formula  space group  case  method  ⁶⁹Ga quadrupole coupling constant [MHz]  Voronoi spin population of the atom [electrons]
wurtzite GaN  P63mc, #186  Mn at the Ga position complexed with Sc at the Ga position, charge -1, spin 5/2, about Cs symmetry, nucleus: Ga with 4 N at 1.90 to 1.97 Å, 3.18 Å from the atom with the most spin, mean of 2 alike  r2SCAN on HSE06 geometries  -11.9  0.009